Computed values

Q: What does DFT (r2SCAN) give for ZnNi3Sc4 in P4/mmm, no. 123?
A: The ħω_p (intraband, unscreened) is 5.38 eV, the smallest principal value of unscreened ħω_p is 5.31 eV, the position of the lowest plasmon resonance is 13.62 eV, the percentage of solar radiation absorbed by an opaque slab is 42 %, the luminous transmittance T_lum for a 10 nm thin film is 44 % and the hyperbolic bandwidth is 0.00 eV.

Q: What does DFT (r2SCAN) give for InTi3CN in P-3m1, no. 164?
A: The ħω_p (intraband, unscreened) is 2.51 eV, the smallest principal value of unscreened ħω_p is 1.33 eV, the position of the lowest plasmon resonance is 14.34 eV, the percentage of solar radiation absorbed by an opaque slab is 45 %, the luminous transmittance T_lum for a 10 nm thin film is 23 % and the hyperbolic bandwidth is 0.00 eV.